First-principles data

CuTi3 (#123) by MACE-MPA-0 (machine-learned potential) (remark: without LO-TO splitting) -> highest-frequency Γ mode without LO–TO splitting 230 cm⁻¹
AgCuPbSiTe4 (#82) by LDA (remark: without LO-TO splitting) -> highest-frequency Γ mode without LO–TO splitting 332 cm⁻¹